DFT results

TiVCr₂N₄ (P2/m, no. 10) by MACE-MPA-0 (machine-learned potential) → formation energy -0.9 eV per atom